Simulation summary

1. MgCdGe2P4 (I-4): r²SCAN bulk modulus 73 GPa
2. orthorhombic Sc6GeS4 (Cmcm, orthorhombic): r²SCAN formation energy -1.8 eV per atom
3. trigonal Ti6ON (P-31c, trigonal): r²SCAN formation energy -1.3 eV per atom
4. orthorhombic Co5CaP3 (Cmcm, orthorhombic), (011) facet: r²SCAN surface energy 1.9 J/m²